Simulation summary

Crystal  Case  Method  Remark  Energy relative to the polar orthorhombic Pca2_1 phase [meV per formula unit]
monoclinic HfO₂, space group P21/c, with Si on 3.12% and Sn on 3.12% of cation sites  fully relaxed, single Hf₃₀SiSnO₆₄ SQS  r²SCAN  not checked against measurements  -56.3